- Ba3MnO4 (Fm-3m): r²SCAN net spin moment 0.12 μB per atom